First-principles data

Q: What does DFT (PBEsol) give for F6NaRh in R-3 (-2.4% biaxial strain in (0001), no Poisson relaxation)?
A: The lowest zone-center optical phonon frequency (negative if imaginary) is 70.71 cm^-1.